| Formula | System | Theory | Length of the shortest bond between central Pt and ligand C [Å] | Largest Pt–C separation between centre and ligand [Å] | C–Pt–C angle [°] | Smallest C-Pt-C2Me2 angle [degrees] | Largest C-Pt-C2Me2 angle [degrees] |
|---|---|---|---|---|---|---|---|
| gaseous Pt(C2Me2)(CO)2 | name: (2-butyne)dicarbonylplatinum | ωB97X-D3(BJ) | 1.939 | 2.045 | 103 | 128 | 129 |